Calculated properties

* Al2ZnCu4Ti (P4/mmm): MACE-MPA-0 (machine-learned potential) second-order elastic constant C44 87.78 GPa, Voigt-Reuss-Hill Poisson ratio ν_VRH 0.340, polycrystalline longitudinal sound velocity 5.304 km s⁻¹, transverse sound velocity vt of the polycrystalline aggregate 2.612 km s⁻¹, Debye temperature derived from elastic moduli 366.4 K